First-principles data

Q: What does HSE06 give for a vacancy of S in free-standing monolayer WSSe (Janus 2H) (remark: such sites, shapes and spins missed their lab check)?
A: The μ_spin, net, at charge +1 is 1 μB, the μ_spin, net, at charge 0 is 0.0 μB and the μ_spin, net, at charge -1 is 1 μB.

Task: estimate the HSE06 result for Mo-site W paired with a neighbouring S vacancy in free-standing ML 2H-MoS2 (remark: such sites, shapes and spins missed their lab check).
Answer: μ_spin, net, at charge -1 1 μB, d(W–S) to the nearest neighbour at q = -1 2.36 Å and QB(W) at q = -1 1.28 e

Task: estimate the HSE06 result for near-interface oxygen vacancy in a-Al2O3/a-InGa3Zn2O8 (site with 2 Ga and 1 In neighbors in amorphous InGa3Zn2O8, 4.0 Å away from interface 1) (remark: one site in one model).
Answer: total spin moment in charge state +1 1 μB, minimum Ga–Ga distance across the vacancy (q = +1) 3.19 Å and maximum on-site spin moment from Hirshfeld partitioning, on Ga, charge state +1 0.34 μB

Q: What does HSE06 give for interstitial oxygen near the interface of SiO2 on Si3N4 (1.9 Å inside a-SiO2 from interface 1, Si coordination number 2 (q = +2) and 2 (q = -2)) (remark: one site in one model)?
A: The total spin moment in charge state -2 is 0.00 μB, the minimum bond length at the O atom (O–Si bond), charge state -2 is 1.627 Å and the IAO charge of the O atom, charge state -2 is -0.92 e.

Q: What does HSE06 give for a •N=Si2 center near the interface of Si3N4 on Si(111) (within non-crystalline Si3N4, 3.1 Å from interface no. 2) (remark: one site in one model)?
A: The total spin moment in charge state 0 is 1 μB, the minimum bond length at the N atom (N–Si bond), charge state 0 is 1.727 Å, the IAO charge of the N atom, charge state 0 is -0.82 e and the maximum on-site spin moment from Hirshfeld partitioning, on N, charge state 0 is 0.71 μB.

Task: estimate the HSE06 result for V_O with NH added, near the amorphous Al2O3/amorphous InGaZnO4 interface (within non-crystalline InGaZnO4, 6.4 Å from interface no. 1) (remark: one site in one model; the passivant doesn't stay bonded at the defect).
Answer: total spin moment in charge state +3 1 μB and maximum on-site spin moment from Hirshfeld partitioning, on O, charge state +3 0.47 μB

Task: estimate the rev-vdW-DF2 on r2SCAN+rVV10 geometries result for one Br atom on free-standing monolayer h-BN with a four-atom hole (one N and its three neighbours) whose 6 rim atoms are replaced by O (where it lands).
Answer: net spin moment 1 μB

Task: estimate the HSE06 result for substitutional C on the Si site with added H near the SiO2/Si(001) interface (3.8 angstroms inside the silicon from interface 1) (remark: one site in one model).
Answer: total spin moment in charge state -1 0.00 μB

Task: estimate the HSE06 result for an N dangling bond (backed by three Ga) with Se in place of the N near the interface of Al2O3 on GaN(0001) (1.3 Å into the GaN from interface 2, the N face, (000-1), of GaN against Al2O3) (remark: one site in one model).
Answer: total spin moment in charge state 0 0.00 μB, minimum bond length at the Se atom (Se–Ga bond), charge state 0 2.351 Å and IAO charge of the Se atom, charge state 0 -0.05 e

Q: What does HSE06 give for interstitial oxygen near the interface between amorphous SiO2 and the underlying amorphous InGaZnO4 (0.4 Å into the amorphous InGaZnO4 from interface 2, bonded to 1 O + 1 Si at charge +1, bonded to 1 Si + 1 Zn at charge -2) (remark: one site in one model; the defect moves or rebonds away from this site)?
A: The total spin moment in charge state -2 is 0.00 μB, the minimum bond length at the O atom (O–Si bond), charge state -2 is 1.566 Å and the IAO charge of the O atom, charge state -2 is -1.08 e.

Task: estimate the HSE06 result for interstitial C near the interface of SiO2 with the ±c faces of 4H-SiC (6.1 Å into the 4H-SiC from interface 2, the C face, (000-1), of 4H-SiC against SiO2, bonded to 1 C + 2 Si at charge +2, bonded to 4 Si at charge -2) (remark: one site in one model).
Answer: total spin moment in charge state 0 2 μB, nearest-neighbour distance of the C atom (C–C), q = 0 1.361 Å, IAO charge of the C atom, charge state 0 -0.64 e and maximum on-site spin moment from Hirshfeld partitioning, on C, charge state 0 0.54 μB

Task: estimate the HSE06 result for C on Se's site in free-standing monolayer WSe2 (2H) under 2% biaxial compression (remark: such sites, shapes and spins missed their lab check).
Answer: μ_spin, net, at charge -2 0.0 μB, d(C–W) to the nearest neighbour at q = -2 2.00 Å and QB(C) at q = -2 -1.21 e

Q: What does HSE06 give for interstitial hydrogen near the interface between amorphous HfO2 and the underlying amorphous InGa3Zn2O8 (host a-HfO2, depth from interface 2: 3.8 Å, bonded neighbors: 1 O at q = +1, 3 Hf at q = -1) (remark: one site in one model)?
A: The total spin moment in charge state -1 is 0.00 μB, the minimum bond length at the H atom (H–Hf bond), charge state -1 is 2.031 Å and the IAO charge of the H atom, charge state -1 is -0.34 e.

Q: What does HSE06 give for near-interface O vacancy in Si4O5N2/Si(001) (d = 0.6 Å from interface 1 into a-Si4O5N2, local coordination 2 × Si) (remark: one site in one model)?
A: The total spin moment in charge state 0 is 0.00 μB and the minimum Si–Si distance across the vacancy (q = 0) is 2.72 Å.

Task: estimate the HSE06 result for an O vacancy with 2 neighboring O replaced by 2 N, near the a-Al2O3/a-In3GaZn2O8 interface (within non-crystalline In3GaZn2O8, 0.4 Å from interface no. 1) (remark: one site in one model).
Answer: total spin moment in charge state +1 1 μB and maximum on-site spin moment from Hirshfeld partitioning, on N, charge state +1 0.80 μB

Q: What does HSE06 give for near-interface oxygen vacancy in a-HfO2/a-In3GaZn2O8 (site with 2 Hf and 1 Zn neighbors in amorphous HfO2, 2.0 Å away from interface 1) (remark: one site in one model; the carrier is trapped on other atoms nearby)?
A: The total spin moment in charge state +1 is 1 μB, the shortest distance between neighbouring atoms across the vacancy, Zn-Hf, charge state +1 is 3.54 Å and the maximum on-site spin moment from Hirshfeld partitioning, on In, charge state +1 is 0.33 μB.

Q: What does HSE06 give for Hf_Mo defect in a free-standing 2H-MoTe2 monolayer (remark: the spin is unsure; such sites, shapes and spins missed their lab check)?
A: The μ_spin, net, at charge +1 is 3 μB and the μ_spin, net, at charge 0 is 2 μB.

Q: What does HSE06 give for interstitial H near the interface of Si3N4 with Al0.25Ga0.75N of either polarity (5.0 Å into the amorphous Si3N4 from interface 1, the metal face, (0001), of Al0.25Ga0.75N against Si3N4, bonded to 1 N at charge +1, bonded to 1 Si at charge -1) (remark: one site in one model)?
A: The total spin moment in charge state 0 is 1 μB, the minimum bond length at the H atom (H–Si bond), charge state 0 is 1.509 Å, the IAO charge of the H atom, charge state 0 is -0.20 e and the maximum on-site spin moment from Hirshfeld partitioning, on N, charge state 0 is 0.62 μB.

Q: What does HSE06 give for a Si dangling bond (backed by two Si and one Ge, a model of the Pb1 centre) near the interface of SiO2 on Si0.5Ge0.5(001) strained to Si (1.0 Å into the Si0.5Ge0.5 from interface 1) (remark: one site in one model)?
A: The total spin moment in charge state 0 is 1 μB, the nearest-neighbour distance of the Si atom (Si–Si), q = 0 is 2.312 Å, the IAO charge of the Si atom, charge state 0 is -0.09 e and the maximum on-site spin moment from Hirshfeld partitioning, on Si, charge state 0 is 0.57 μB.

Task: estimate the HSE06 result for the O interstitial near the amorphous Al2O3/bixbyite In2O3(001) interface (1.9 Å from interface 2 in a-Al2O3, coordinated by 2 Al and 1 In in the +2 charge state and by 4 Al in the -2 charge state) (remark: one site in one model; the defect moves or rebonds away from this site; its depth differs with its charge).
Answer: total spin moment in charge state -1 1 μB, minimum bond length at the O atom (O–Al bond), charge state -1 1.8 Å, IAO charge of the O atom, charge state -1 -0.88 e and maximum on-site spin moment from Hirshfeld partitioning, on O, charge state -1 0.79 μB

Task: estimate the HSE06 result for a Si dangling bond (backed by two Si and one Ge) near the interface of nitrided SiO2 on Si0.75Ge0.25(110) strained to Si (0.7 Å into the Si0.75Ge0.25 from interface 1) (remark: one site in one model).
Answer: total spin moment in charge state 0 1 μB, nearest-neighbour distance of the Si atom (Si–Si), q = 0 2.323 Å, IAO charge of the Si atom, charge state 0 -0.07 e and maximum on-site spin moment from Hirshfeld partitioning, on Si, charge state 0 0.57 μB

Task: estimate the HSE06-D3(BJ) on r2SCAN+rVV10 geometries result for H/SiO2 (one atom on a pristine free-standing hexagonal bilayer) (at its landing site).
Answer: net spin moment 1 μB and calculated gap between the highest occupied and lowest unoccupied states at Γ for a sheet supercell of 84 atoms 6.43 eV

Task: estimate the HSE06 result for a Si dangling bond (backed by two O and one Ge) with added H near the interface of SiO2 on Ge(001) (within non-crystalline SiO2, 1.1 Å from interface no. 2) (remark: one site in one model).
Answer: total spin moment in charge state 0 0.00 μB

Task: estimate the HSE06 result for N_Se defect in a free-standing 2H-MoSe2 monolayer (remark: such sites, shapes and spins missed their lab check).
Answer: μ_spin, net, at charge -1 0.0 μB, d(N–Mo) to the nearest neighbour at q = -1 1.99 Å and QB(N) at q = -1 -1.21 e